Computed values

- ScTe in No. 129: r2SCAN+rVV10 resistivity times mean free path along worst axis 52.0 ×10⁻¹⁶ Ω m²
- RbGdSeS in R3m: r2SCAN+rVV10 theoretical band gap 2.4 eV